{"compound": "orthorhombic ZnAl3GeN5", "space_group": "P2221, orthorhombic", "method": "r²SCAN", "ε_elec from r2SCAN": 4.76}
{"compound": "trigonal barium gallate (0001)", "space_group": "P-31m, trigonal", "method": "r²SCAN", "remark": "may be polar", "E_surf [J/m²]": 1.85}